Calculated properties

Calculations on orthorhombic Ba₂InTe₅Y (Cmc2₁) with r2SCAN with the gap of HSE06, with independent particles yield an extinction coefficient κ of the film at a wavelength of 532 nm of 0.23 and a refractive index n of the film at 532 nm of 3.10. Calculations on monoclinic PbSe₄Tl₂Zr (C2/c) with r2SCAN with the gap of HSE06, with independent particles yield an extinction coefficient κ of the film at a wavelength of 532 nm of 0.16 and a refractive index n of the film at 532 nm of 4.15. With r2SCAN with the gap of HSE06, with independent particles, we obtain for tetragonal strontium stannate an extinction coefficient κ of the film at a wavelength of 532 nm of 0.00 and a refractive index n of the film at 532 nm of 1.96.